Calculated properties

With r2SCAN + SOC, we obtain for C₁₂H₉N₃O₂S in P1̄, #2 a valence spin splitting of 0.00 meV, a valence spin splitting coefficient α of 0.00 eV Å, a conduction spin splitting of 0.00 meV and a conduction spin splitting coefficient α of 0.00 eV Å.